rutile VO2 (P42/mnm), -1% uniaxial strain along [110] / LAK / mean density of states in a window of roughly ±0.2 eV centred on EF: 0.429 states/eV per atom / degree of spin polarisation around EF: 100 % / largest on-site spin moment: 1.130 Bohr magnetons
BeCd3Se2Te2 (Pmm2), on the lattice of BeMg3Se2Te2 / PBEsol (remark: without LO-TO splitting) / maximum zone-center phonon frequency (no LO-TO splitting): 451 cm⁻¹
wurtzite silicon carbide, +6.75% shear strain between [11-20] and [1-100] / HSE06 / theoretical bandgap: 2.68 eV; vs expt.: unstrained SiC (2H, P63mc): band gap 3.2 eV
intermetallic Rh2In2Sn (P-3m1) / PBEsol / bulk modulus K: 137 GPa
Na2Fe2OSe2 (I4/mmm) / PBEsol / mean density of states in a window of roughly ±0.2 eV centred on EF: 0.641 states/eV per atom / degree of spin polarisation around EF: -39.56 % / isotropic shear modulus μ (Hill approximation): 27.44 GPa / VRH Young's modulus: 69.02 GPa / c11: 99.67 GPa / c12: 39.46 GPa
InGaS2Se (Cm) / r2SCAN+SOC / theoretical bandgap: 0.80 eV
W7Ir (Pm-3) / r2SCAN / ΔHf: 0.03 eV per atom
SrPbTi2O6 (Pmm2) / DD-RSH-CAM / theoretical bandgap: 4.20 eV; vs expt.: Pb0.5Sr0.5TiO3 (alloy): optical gap 3.55 eV (film)
Ga5AlP2As4 (R3), +1.2% uniaxial strain along [1-100] / r2SCAN (remark: without LO-TO splitting) / maximum zone-center phonon frequency (no LO-TO splitting): 408 cm⁻¹
intermetallic SrMgAu5 (I-4m2) / PET-MAD-S 1.6 (machine-learned potential) / mean atomic volume: 20.3 Å³/atom
Mo2SiGe (Cmmm) / LDA / mean density of states in a window of roughly ±0.2 eV centred on EF: 0.811 states/eV per atom / mean carrier speed at the Fermi energy: 5.392 10⁵ m/s
Al4PAs2Sb (I-4) / PET-OMAD-S (machine-learned potential) (remark: without LO-TO splitting) / maximum zone-center phonon frequency (no LO-TO splitting): 387 cm⁻¹